Computed values

With r²SCAN, we obtain for an O atom (bonded to 1 In, 1 Ga and 2 Zn; 2.61 Å from the defect) at an O vacancy with one H 2.1 Å away (charge -1; as H on metal; the missing O was bonded to 2 Ga and 1 Zn; the metals nearest to the vacant site are Ga at 1.4 Å, Ga at 1.4 Å, Zn at 1.9 Å, Ga at 3.8 Å and In at 3.8 Å) in low-density non-crystalline InGaZnO4 (mass density 5.24 g/cm³) (remark: not checked against measurements; a learned potential made the glass; metals trap two of the electrons, and in HSE06 such forms are almost never as stable as charge +1; without the cell's charged background, about 0.2 eV higher per unit of positive charge; with the core hole its sign may differ) a ΔEB(O 1s, initial state) with respect to the pristine-film O average of -0.12 eV and an initial-state O 1s core-level shift (CLS) from the same atom's binding energy in the pristine structure of -0.09 eV.
With r²SCAN, we obtain for an O atom (bonded to 2 Ga and 1 Zn; 2.71 Å from the defect) at an O vacancy (charge 0; the missing O was bonded to 3 Ga; nearest metals Ga at 1.3 Å, Ga at 1.8 Å, Ga at 2.9 Å, Zn at 3.4 Å and Ga at 3.5 Å) in amorphous gallium zinc oxide with an atomic Ga:Zn ratio of 2:1 (remark: not checked against measurements; a learned potential made the glass; includes a lasting rearrangement of the glass; with the core hole its sign may differ) a ΔEB(O 1s, initial state) with respect to the pristine-film O average of -0.56 eV and an initial-state O 1s core-level shift (CLS) from the same atom's binding energy in the pristine structure of -0.04 eV.